monoclinic indium germanate, (110) surface, 5.2-Å-thick slab by PBEsol => electron affinity 5.8 eV
SnPtSe2S2, two-dimensional crystal by HSEsol => electron affinity 4.5 eV
MgO (magnesium oxide), (110) surface, 7.5-Å-thick slab by PBE => electron affinity 2.8 eV; vs measured: MgO (Fm-3m): electron affinity = 0.85 eV
rhombohedral In3Al2NAs4 (space group R3m, #160), (010) surface, 8.1-Å-thick slab by PBE+D4 => electron affinity 4.4 eV
SnGe (space group F-43m), (110) surface, 4.4 Å film, hydrogen-capped by r2SCAN+rVV10 => electron affinity 3.4 eV
beta-mercury sulfide (space group F-43m, #216), (110) surface, 10.4-Å-thick slab by PBEsol => electron affinity 5.0 eV
orthorhombic Si3GeSn2 (space group Imm2, #44), (100) surface, 4.1 Å thick hydrogen-passivated film by HSE06@PBE => electron affinity 3.1 eV
trigonal In2GaAlSb4 (space group P3m1, #156), (11-20) surface, 11.2-Å-thick slab by r2SCAN => electron affinity 3.8 eV
BiSb5Te9 (space group Cm), sheet, 2 layers by r2SCAN+D4 => electron affinity 4.3 eV
orthorhombic YSc4N5 (space group Immm, #71), (010) surface, 9.2-Å-thick slab by revTPSS => electron affinity 3.2 eV
monoclinic In4Se3S (space group Cm, #8), two-dimensional crystal, layer count 1 by HSE06@PBE (remark: doubtful) => electron affinity 4.2 eV
fluorite-type SrCl2 (space group Fm-3m), (111) surface, 4.0 Å film by PBE => electron affinity 2.4 eV
rhombohedral CdZn4Se5 (space group R3m, #160), (11-20) surface, 6.2-Å-thick slab by rev-vdW-DF2 => electron affinity 4.2 eV
AlSb (aluminum antimonide), (110) surface, 17.6-Å-thick slab by HSE06 => electron affinity 3.9 eV; vs measured: electron affinity = 3.65 eV (single crystal, (110) face, photoelectric threshold minus gap)
rhombohedral SnSiGe2 (space group R3m, #160), (11-20) surface, 4.1 Å thick hydrogen-passivated film by PBE+D3(BJ) => electron affinity 2.9 eV
monoclinic BiPTa2O4S4 (space group Cm, #8), two-dimensional crystal, layer count 1 by PBE+D3(BJ) (remark: doubtful) => electron affinity 4.0 eV